formula & system & method & remark & C_Q (e²qQ/h) of ²H [MHz] & asymmetry parameter of the nuclear quadrupole interaction \\
\hline
amorphous-phase InGaZnO₄ & H atom (neighbours Zn at 1.74 Å (which has 3 O), In at 1.83 Å (4 O); nearest O at 2.73 and 2.77 Å) at an O vacancy holding one H (charge +1; as H on metal; the missing O was bonded to 3 In and 1 Zn; nearest metals Zn at 1.9 Å, In at 2.0 Å, In at 2.4 Å, In at 2.4 Å and Ga at 3.5 Å) & r²SCAN & such values missed their lab check, which had only other elements; a learned potential made the glass & 0.050 & 0.59 \\